DFT results

At the r²SCAN level, Al8Fe4Mg in I4/mmm, #139 shows a bulk modulus K of 108 GPa.

According to r²SCAN+rVV10, ZnLa6Sb15 in Imm2, #44 has a ρλ product along the least favorable axis of 93.3 ×10⁻¹⁶ Ω m².

At the r²SCAN level, IrRhRuTa in Pmmm, #47 shows an ω_p of 5.99 eV, a Fermi velocity v_F (rms) of 5.32 ×10⁵ m/s, a figure of merit ρ_0λ of 7.99 ×10⁻¹⁶ Ω m², a minimum plasma energy ħω_p of 5.48 eV, a maximum Drude plasma frequency of 6.55 eV and a product of resistivity and electron mean free path along the most favourable axis of 6.98 ×10⁻¹⁶ Ω m².

According to r²SCAN+rVV10, C6H2N6O2 in P2_1/c, #14 has an electron effective mass along the b axis of 9.0 m₀ and an electron mass in a direction 4° away from the perpendicular to the b–c plane of 40 m₀.